Calculated properties

## Ti8CN2 (C2/m), (100) surface
r2SCAN results
work function: 3.7 eV

## calcium sulfate (I41/amd, #141)
r2SCAN results
shear modulus: 35 GPa
Young's modulus: 91 GPa
experiment: CaSO4 (anhydrite, Cmcm): shear modulus 33.6 GPa (isotropic polycrystal average), Young's modulus 79 GPa

## Ag2HgGeSeS3 (Pmn21, #31)
r2SCAN+rVV10, with faces that a learned potential relaxed and DFT didn't results
formation energy of a 5 nm particle, from slabs that a learned potential relaxed and DFT didn't: -0.190 eV per atom

## Bi2TiO5 (Cmc21, #36)
HSE06 results
calculated band gap: 3.9 eV

## strontium orthovanadate (R-3, #148)
r2SCAN results
net moment: 0.0 μB per atom

## C49-titanium disilicide, chlorine interstitial defect
r2SCAN results
remark: with the framework broken
binding energy of one added Cl atom: -5.57 eV

## Tl4SnTe3 (I4/mcm, #140)
HSE06 results
calculated band gap: 0.2 eV

## Nb2Te3 (C2/m, #12)
r2SCAN+rVV10, for its lowest face results
surface energy: 0.25 J/m²
work function: 4.73 eV